Calculated properties

hexagonal zirconium sulfide ZrS₂ (space group P6₃mc), (0001) in-plane biaxial strain of -4.5%, no out-of-plane cell relaxation by BEEF-vdW => elastic strain energy 50.54 meV atom⁻¹, mean in-plane normal stress in the tension-positive convention -7.821 GPa
D019 Fe₃Ga, (10-10) in-plane biaxial strain of +0.8% by PET-OMat-S (machine-learned potential) => elastic strain energy 1.074 meV atom⁻¹, mean in-plane normal stress in the tension-positive convention 1.685 GPa
Li4CuNBrCl (space group Imm2), +1% biaxial strain in the (010) plane, other dimensions held by r2SCAN meta-GGA => elastic strain energy 1.284 meV atom⁻¹, mean in-plane normal stress in the tension-positive convention 1.222 GPa
monoclinic Mg₈SeSTe₆ (space group Pm), +1% [010] uniaxial strain by DFT (PBEsol) => elastic strain energy 0.322 meV atom⁻¹, uniaxial tensile stress (negative in compression) 0.333 GPa
rhombohedral Cd₄SSe₂Te (space group R3m), (10-10) in-plane biaxial strain of -2% by DFT (PBEsol) => elastic strain energy 5.001 meV atom⁻¹, mean in-plane normal stress in the tension-positive convention -1.409 GPa
rhombohedral In₅Ga₂P₅As₂ (space group R3m), (0001) in-plane biaxial strain of +1.5% by PET-MAD-S 1.6 (machine-learned potential) => elastic strain energy 4.590 meV atom⁻¹, mean in-plane normal stress in the tension-positive convention 1.935 GPa
trigonal indium cadmium gallium fluoride InCdGaF₆ (space group P312), (0001) in-plane biaxial strain of +3.6%, no out-of-plane cell relaxation by r2SCAN meta-GGA => elastic strain energy 16.89 meV atom⁻¹, mean in-plane normal stress in the tension-positive convention 4.138 GPa
cubic Na₃TeF (space group Pm-3m), (001) in-plane biaxial strain of -1.6% by DFT-LDA => elastic strain energy 2.581 meV atom⁻¹, mean in-plane normal stress in the tension-positive convention -1.406 GPa
chalcopyrite CdSnAs₂, (110) in-plane biaxial strain of +1.6%, no out-of-plane cell relaxation by MACE-MPA-0+D3(BJ) (machine-learned potential) => elastic strain energy 5.393 meV atom⁻¹, mean in-plane normal stress in the tension-positive convention 1.820 GPa
cubic zirconium manganese cobalt germanide ZrMnCoGe (space group F-43m), (001) in-plane biaxial strain of -3% by r2SCAN+rVV10 => elastic strain energy 30.47 meV atom⁻¹, mean in-plane normal stress in the tension-positive convention -12.46 GPa
stannite-type Ag₂ZnSnS₄, (001) in-plane biaxial strain of +1.5%, no out-of-plane cell relaxation by WC => elastic strain energy 4.088 meV atom⁻¹, mean in-plane normal stress in the tension-positive convention 1.855 GPa
tetragonal rubidium indium iodide RbIn₄I₅ (space group I4/m), (001) in-plane biaxial strain of +0.75% by r2SCAN meta-GGA => elastic strain energy 0.567 meV atom⁻¹, mean in-plane normal stress in the tension-positive convention 0.271 GPa
rhombohedral MgZn₄S₃Se₂ (space group R3m), +3.6% [1-100] uniaxial strain by PBEsol+D3(BJ) => elastic strain energy 6.683 meV atom⁻¹, uniaxial tensile stress (negative in compression) 2.697 GPa
orthorhombic calcium zinc oxide Ca₃ZnO₄ (space group Cmmm), -1.6% [001] uniaxial strain by DFT-LDA => elastic strain energy 1.648 meV atom⁻¹, uniaxial tensile stress (negative in compression) -2.743 GPa
monoclinic Ga₃Al₂N₄P (space group Cm), (010) in-plane biaxial strain of +1% by DFT (PBEsol) => elastic strain energy 2.656 meV atom⁻¹, mean in-plane normal stress in the tension-positive convention 3.404 GPa
orthorhombic strontium manganese oxide Sr₂MnO₃ (space group Immm), +1% [010] uniaxial strain by SevenNet-0 (machine-learned potential) => elastic strain energy 0.547 meV atom⁻¹, uniaxial tensile stress (negative in compression) 1.099 GPa
tetragonal yttrium bismuth oxide Y₂BiO₂ (space group I4/mmm), (100) in-plane biaxial strain of +2.4%, no out-of-plane cell relaxation by SevenNet-l3i5 (machine-learned potential) => elastic strain energy 11.07 meV atom⁻¹, mean in-plane normal stress in the tension-positive convention 3.422 GPa
orthorhombic cesium lead bromide CsPbBr₃ (space group Cmcm), (010) in-plane biaxial strain of +3.6%, no out-of-plane cell relaxation by r2SCAN meta-GGA => elastic strain energy 13.45 meV atom⁻¹, mean in-plane normal stress in the tension-positive convention 1.410 GPa
NaZnAsO4 (space group I-4), -2% uniaxial strain along [100] by DFT-LDA => elastic strain energy 0.577 meV atom⁻¹, uniaxial tensile stress (negative in compression) -0.582 GPa
trigonal indium gallium telluride InGaTe₂ (space group P3m1), (0001) in-plane biaxial strain of -2.4% by rVV10 => elastic strain energy 7.925 meV atom⁻¹, mean in-plane normal stress in the tension-positive convention -1.578 GPa
KNa2Au3P2 (space group R-3m), +4.5% shear strain between [1-100] and [0001] by r2SCAN meta-GGA => elastic strain energy 2.522 meV atom⁻¹, shear stress component 0.775 GPa
rhombohedral strontium lead fluoride SrPbF₆ (space group R-3), +6.75% shear, axes [1-100] and [11-20] by DFT (PBEsol) => elastic strain energy 2.704 meV atom⁻¹
KNbO3 (space group Amm2), +3.38% shear strain between [001] and [100] by r2SCAN meta-GGA => elastic strain energy 3.811 meV atom⁻¹, shear stress component 2.895 GPa
tetragonal AlB₂N₂P (space group I-4m2), -1.5% [001] uniaxial strain by r2SCAN meta-GGA => elastic strain energy 2.343 meV atom⁻¹, uniaxial tensile stress (negative in compression) -5.102 GPa
tetragonal rubidium cadmium hydride Rb₃CdH₅ (space group I4/mcm), (001) in-plane biaxial strain of +0.8% by PET-MAD-S 1.6 (machine-learned potential) => elastic strain energy 0.214 meV atom⁻¹, mean in-plane normal stress in the tension-positive convention 0.203 GPa
zinc-blende ZnTe, +1% [111] uniaxial strain by DFT (PBEsol) => elastic strain energy 0.691 meV atom⁻¹, uniaxial tensile stress (negative in compression) 0.796 GPa
trigonal lanthanum lutetium oxide La₃LuO₆ (space group P3m1), +2.4% [0001] uniaxial strain by PET-OMat-S (machine-learned potential) => elastic strain energy 2.443 meV atom⁻¹, uniaxial tensile stress (negative in compression) 2.150 GPa
rhombohedral Mg₄SeTe₃ (space group R3m), (0001) in-plane biaxial strain of -0.8% by PBEsol+D3 => elastic strain energy 0.817 meV atom⁻¹, mean in-plane normal stress in the tension-positive convention -0.534 GPa
cubic barium oxide Ba₄O₃ (space group P-43m), (111) in-plane biaxial strain of +2.4% by MACE-MPA-0 (machine-learned potential) => elastic strain energy 4.640 meV atom⁻¹, mean in-plane normal stress in the tension-positive convention 0.889 GPa
CuAu-type InGaAs₂, +3% [001] uniaxial strain, lateral dimensions fixed by SCAN+rVV10 => elastic strain energy 6.695 meV atom⁻¹, uniaxial tensile stress (negative in compression) 2.755 GPa
monoclinic W₂SeS₂Te (space group Cm), +0.5% [001] uniaxial strain by r2SCAN+rVV10 => elastic strain energy 0.305 meV atom⁻¹, uniaxial tensile stress (negative in compression) 0.957 GPa
monoclinic Li₂TeIBr₅ (space group Cm), -2% [100] uniaxial strain by rVV10 => elastic strain energy 1.242 meV atom⁻¹, uniaxial tensile stress (negative in compression) -0.690 GPa